DFT results

Calculations on P63mc AlN(10-10) on P63/m Si3N4(11-20) with r2SCAN+rVV10 yield a work of separation of 1.93 J/m², a shortest distance across of 1.54 Å and an interface dipole of -2.75 eV.